{"formula": "Nd₂Ru₃IrB₄", "sg": "P4̄m2", "xc": "DFT (r2SCAN)", "remark": "4f levels left out", "theoretical bandgap energy [eV]": 0.00}
{"formula": "Ti3Ru", "sg": "Immm", "xc": "DFT (r2SCAN)", "rigidity modulus [GPa]": 81, "tensile modulus [GPa]": 207}
{"formula": "ordered Mg₀.₅Zn₀.₅S", "sg": "P4̄m2", "xc": "HSEsol", "theoretical minimum direct band gap [eV]": 3.72, "density [g/cc]": 3.07, "formation energy with respect to competing phases [meV atom⁻¹]": 45}
{"formula": "In₃Te", "sg": "R3̄m", "xc": "r2SCAN+rVV10", "rigidity modulus [GPa]": 19, "tensile modulus [GPa]": 49}
{"formula": "TiTa₂Mo", "sg": "Immm", "xc": "r2SCAN+rVV10", "density [g/cc]": 12.38, "formation energy with respect to competing phases [meV atom⁻¹]": 55, "atomisation energy per atom [eV per atom]": 6.96, "Fermi-level density of states [per eV per atom]": 1.00}
{"formula": "Y₄AgHg₃", "sg": "I4/mmm", "xc": "r2SCAN+rVV10", "density [g/cc]": 8.97, "formation energy with respect to competing phases [meV atom⁻¹]": -1, "atomisation energy per atom [eV per atom]": 3.39, "Fermi-level density of states [per eV per atom]": 0.64}
{"formula": "ScIn₃S₆", "sg": "I4₁/amd", "xc": "r2SCAN+rVV10", "volume per atom [Å3/atom]": 23.4}
{"formula": "BiNiSe", "sg": "F-43m", "xc": "r2SCAN+rVV10", "density [g/cc]": 9.15, "formation energy with respect to competing phases [meV atom⁻¹]": 295, "atomisation energy per atom [eV per atom]": 3.37, "Fermi-level density of states [per eV per atom]": 0.32}
{"formula": "Ba4ZrO6", "sg": "R-3c", "xc": "G₀W₀@r2SCAN (with r2SCAN's spin-orbit coupling added)", "theoretical minimum direct band gap (G0W0+SOC) [eV]": 4.99, "lowest direct bandgap relative to the fundamental bandgap (one-shot GW with spin-orbit interaction) [eV]": 0.00}
{"formula": "BiZrO₄", "sg": "P1̄", "xc": "a photodiode's simulation (drift-diffusion, with HSE06's gap and AMSET on r2SCAN's bands)", "photodetector bandwidth [GHz]": 1.43, "bandwidth-efficiency product [GHz]": 1.43, "J_sat [A/cm²]": 226.0, "QE (λ = 193 nm) [%]": 100}
{"formula": "NbRhSb", "sg": "F4̄3m", "xc": "DFT (r2SCAN)", "bulk modulus [GPa]": 164}
{"formula": "SrScSi₄N₇", "sg": "P6₃mc", "case": "gap: G0W0, wavelength: 193, period: 100, width: 30, height: 150", "xc": "Meep, on r2SCAN with the gap of G₀W₀@r2SCAN", "wire-grid polarizer extinction ratio at 193 nm [dB]": 19.8, "WGP transmission T (λ = 193 nm) [%]": 29}